Calculated properties

crystal & system & functional & remark & result \\
\hline
amorphous Si$_3$N$_4$ with 4.3×10¹⁴ cm⁻² NH$_2$ and 4.3×10¹⁴ cm⁻² NH & reaction N-H* + MoO2Cl2 → N-MoO2Cl* + HCl at a full inhibitor layer of benzenethiol (bound by PhSH + NH2* → C6H5S* + NH3; 3.4 per nm²), 1.16 nm² cell, gas at 10 Pa & transition-state theory on HSE06-D3(BJ)//r2SCAN+rVV10 & not checked against measurements; its edge-sharing tetrahedra may be unusually reactive; one patch of a glass that a learned potential made; the slab has a lower form; with estimated vibrations & Arrhenius activation energy of the reaction from the adsorbed state at 400 °C 1.47 eV; decadic logarithm of the rate coefficient in s⁻¹ for reaction out of the adsorbed state at 400 °C 2.2; log10 k$_r$ (reverse reaction, k$_r$ in s⁻¹) at 400 °C 9.2; log10 of the fraction of impinging molecules that react at 400 °C -9.4 \\
amorphous SiO2 with 4.1 OH per nm² & reaction O-H* + Hf(OiPr)4 → O-Hf(OiPr)3* + iPrOH (Hf(OiPr)4 = tetraisopropoxohafnium) at a full inhibitor layer of (dimethylamino)trimethylsilane (bound by SiMe3(NMe2) + H* → SiC3H9* + C2H7N; 2.8 per nm²), 1.45 nm² cell, gas at 10 Pa & transition-state theory on r2SCAN+rVV10 & not checked against measurements; one patch of a glass that a learned potential made; the slab has a lower form; with estimated vibrations & Arrhenius activation energy of the reaction from the adsorbed state at 250 °C 1.09 eV; log10 of the prefactor of the reaction from the adsorbed state in s⁻¹ at 250 °C 9.6; decadic logarithm of the rate coefficient in s⁻¹ for reaction out of the adsorbed state at 250 °C -0.9; log10 k$_r$ (reverse reaction, k$_r$ in s⁻¹) at 250 °C 10.1; log10 of the fraction of impinging molecules that react at 250 °C -13.9 \\
clean (110) surface of tungsten & reaction [C3H7O]* + Mo(CO)6 → [C3H7O]Mo(CO)5* + CO at a full inhibitor layer of isopropanol (bound by iPrOH → C3H7O* + ½ H2; 4.0 per nm²), less one molecule per cell,, 1.48 nm² cell, gas at 10 Pa & transition-state theory on optB88-vdW//r2SCAN+rVV10 & not checked against measurements; from a constrained structure, not a true saddle; the top may be a constrained point on the way into the layer; with estimated vibrations & Arrhenius activation energy of the reaction from the adsorbed state at 250 °C 0.85 eV; decadic logarithm of the rate coefficient in s⁻¹ for reaction out of the adsorbed state at 250 °C 5.2; log10 of the fraction of impinging molecules that react at 250 °C -9.1 \\
non-crystalline HfO$_2$ with 6.7 surface OH groups per square nanometer & reaction O-H* + Hf(NEtMe)4 → O-Hf(NEtMe)3* + HNEtMe (Hf(NEtMe)4 = tetrakis(ethylmethylamido)hafnium) at a full inhibitor layer of bis(dimethylamino)dimethylsilane (bound by SiMe2(NMe2)2 + H* → SiC4H12N* + C2H7N; 1.7 per nm²), less one molecule per cell,, 1.19 nm² cell, gas at 10 Pa & transition-state theory on ωB97M-V//r2SCAN+rVV10 & not checked against measurements; crowded by its periodic images; one patch of a glass that a learned potential made; other bonds change too; with estimated vibrations & Arrhenius activation energy of the reaction from the adsorbed state at 250 °C 0.00 eV; decadic logarithm of the rate coefficient in s⁻¹ for reaction out of the adsorbed state at 250 °C 9.4 \\
non-crystalline Al$_2$O$_3$ with 7.2 surface OH groups per square nanometer & reaction C6H4N3* + H2 → benzotriazole + H* at a full inhibitor layer of benzotriazole (bound by benzotriazole + OH* → C6H4N3* + H2O; 3.6 per nm²), 1.11 nm² cell, gas at 10 Pa & transition-state theory on ωB97M-V//r2SCAN+rVV10 & r2SCAN+rVV10 missed its lab check on layers' densities and losses; includes a surface proton's move; one patch of a glass that a learned potential made; other bonds change too; the slab has a lower form & Arrhenius activation energy of the reaction from the adsorbed state at 250 °C 1.61 eV; decadic logarithm of the rate coefficient in s⁻¹ for reaction out of the adsorbed state at 250 °C -4.7 \\
clean (111) surface of copper & reaction Hf(NMe2)4 → C8H23HfN4* + H* (by C-H scission; Hf(NMe2)4 = tetrakis(dimethylamido)hafnium) at a full inhibitor layer of hexanethiol (bound by HexSH → C6H13S* + ½ H2; 6.1 per nm²), less one molecule per cell,, 1.48 nm² cell, gas at 10 Pa & transition-state theory on rev-vdW-DF2//r2SCAN+rVV10 & not checked against measurements; a structure isn't fully relaxed; a surface atom is drawn up, over an unknown barrier; from a constrained structure, not a true saddle; includes a rearrangement of the surface; the inhibitors move aside, over an unknown barrier; with estimated vibrations & Arrhenius activation energy of the reaction from the adsorbed state at 250 °C 3.13 eV; decadic logarithm of the rate coefficient in s⁻¹ for reaction out of the adsorbed state at 250 °C -20.3; log10 of the fraction of impinging molecules that react at 250 °C -35.5 \\
bare TiN(100) surface & reaction Ru(PhEt)(Et-chd) → Ru(PhEt)* + Et-chd* (Ru(PhEt)(Et-chd) = (1-ethyl-1,4-cyclohexadiene)(ethylbenzene)ruthenium) at a full inhibitor layer of pyridine (bound by pyridine → C5H4N* + ½ H2; 4.5 per nm²), less one molecule per cell,, 1.78 nm² cell, gas at 10 Pa & transition-state theory on rev-vdW-DF2//r2SCAN+rVV10 & not checked against measurements; from a constrained structure, not a true saddle; its electronic state is in doubt; with estimated vibrations & Arrhenius activation energy of the reaction from the adsorbed state at 250 °C 4.62 eV; decadic logarithm of the rate coefficient in s⁻¹ for reaction out of the adsorbed state at 250 °C -30.6 \\
bare Ru(0001) & reaction HfCl4 → HfCl3* + Cl* at a full inhibitor layer of hexafluoroacetylacetone (enol) (bound by Hhfac → C5HO2F6* + ½ H2; 2.5 per nm²), 1.57 nm² cell, gas at 10 Pa & transition-state theory on rev-vdW-DF2//r2SCAN+rVV10 & not checked against measurements; from a constrained structure, not a true saddle; the inhibitors move aside, over an unknown barrier; the top may be a constrained point on the way into the layer; with estimated vibrations & Arrhenius activation energy of the reaction from the adsorbed state at 250 °C 0.69 eV; decadic logarithm of the rate coefficient in s⁻¹ for reaction out of the adsorbed state at 250 °C 5.4; log10 k$_r$ (reverse reaction, k$_r$ in s⁻¹) at 250 °C 6.1; log10 of the forward rate per site in s⁻¹ at 250 °C, ignoring the reverse reaction -5.1 \\
hydroxylated monoclinic ZrO2(-111), with 4.5 bridging OH per nm² & reaction O-H* + HfCpCl3 → O-HfCl3* + CpH (HfCpCl3 = trichloro(cyclopentadienyl)hafnium), 1.33 nm² cell, gas at 10 Pa & transition-state theory on ωB97M-V//r2SCAN+rVV10 & r2SCAN+rVV10 missed its lab check on sticking probabilities; a higher saddle may lie on the way; includes a rearrangement of the surface & Arrhenius activation energy of the reaction from the adsorbed state at 250 °C 1.26 eV; decadic logarithm of the rate coefficient in s⁻¹ for reaction out of the adsorbed state at 250 °C 1.4 \\
non-crystalline Ta$_2$O$_5$ with 4.7 surface OH groups per square nanometer & reaction O-H* + MoO2(acac)2 → O-MoO2(acac)* + Hacac (MoO2(acac)2 = bis(acetylacetonato)dioxomolybdenum), 1.27 nm² cell, gas at 10 Pa & transition-state theory on ωB97M-V//r2SCAN+rVV10 & r2SCAN+rVV10 missed its lab check on sticking probabilities; a higher saddle may lie on the way; a lower path may exist; one patch of a glass that a learned potential made; the slab has a lower form & Arrhenius activation energy of the reaction from the adsorbed state at 250 °C 0.27 eV; decadic logarithm of the rate coefficient in s⁻¹ for reaction out of the adsorbed state at 250 °C 10.2; log10 k$_r$ (reverse reaction, k$_r$ in s⁻¹) at 250 °C 8.5; log10 of the fraction of impinging molecules that react at 250 °C 0.0 \\